Calculated properties

1. TaLi3O4 (C2/m): DFT-r2SCAN formation energy -2.6 eV atom⁻¹
2. Ta3S8Br6 (P-1): r2SCAN+rVV10 formation energy -0.8 eV atom⁻¹
3. RuRh2CaO6 (R3): DFT-r2SCAN formation energy -1.4 eV atom⁻¹
4. NaMgPSO3·9H2O (P21): r2SCAN+rVV10 formation energy -1.3 eV atom⁻¹
5. RhMo2Ta6 (C2/m): DFT-r2SCAN formation energy -0.3 eV atom⁻¹
6. ZnAuPtPd (F-43m): DFT-r2SCAN formation energy -0.3 eV atom⁻¹
7. Ag3SAt (P21): r2SCAN+rVV10 formation energy -0.1 eV atom⁻¹
8. Ta2PbBa3O9 (P-3m1): DFT-r2SCAN formation energy -3.0 eV atom⁻¹
9. cubic Laves phase Pt2Pr: DFT-r2SCAN formation energy -1.1 eV atom⁻¹
10. CoMn3V2Si2 (R3m): DFT-r2SCAN formation energy -0.4 eV atom⁻¹
11. Pt5Ba2B4 (C2/m): DFT-r2SCAN formation energy -0.6 eV atom⁻¹
12. PtTlLiF6 (P-31c): DFT-r2SCAN formation energy -2.1 eV atom⁻¹
13. Ga8Cu3Sc3 (Immm): DFT-r2SCAN formation energy -0.5 eV atom⁻¹
14. NiTeSe (Cm): r2SCAN+rVV10 formation energy -0.3 eV atom⁻¹
15. Hf7SiO16 (P1): DFT-r2SCAN formation energy -3.6 eV atom⁻¹
16. CuPtPa (P63/mmc): DFT-r2SCAN formation energy -0.7 eV atom⁻¹
17. Rb2Np(PO4)2 (P-3): DFT-r2SCAN formation energy -2.8 eV atom⁻¹
18. MgCa11Sb9 (Iba2): r2SCAN+rVV10 formation energy -1.2 eV atom⁻¹
19. K2VCO7P (P21/m): r2SCAN+U formation energy -2.3 eV atom⁻¹
20. RhIrZn4Si2 (P-6m2): DFT-r2SCAN formation energy -0.4 eV atom⁻¹
21. SnNi14V (P4/mmm): DFT-r2SCAN formation energy 0.0 eV atom⁻¹
22. Ru12La2As7 (P-6): DFT-r2SCAN formation energy -0.5 eV atom⁻¹
23. Ni5Si2 (Cccm): DFT-r2SCAN formation energy -0.4 eV atom⁻¹ [experiment: Ni5Si2 (P321): formation enthalpy = -302 kJ/mol (298 K)]
24. La2RaF8 (C2/m): DFT-r2SCAN formation energy -4.4 eV atom⁻¹